First-principles data

| formula | space group | system | method | remark | highest zone-center phonon [cm-1] |
|---|---|---|---|---|---|
| HfSeTe | P3m1 | +2.4% uniaxial strain along [11-20] | r²SCAN+D3(BJ) | without LO-TO splitting | 209 |
| Ga3AlAs2Sb2 | R3m | +2% uniaxial strain along [1-100], other dimensions held | MACE-MPA-0 (machine-learned potential) | without LO-TO splitting | 327 |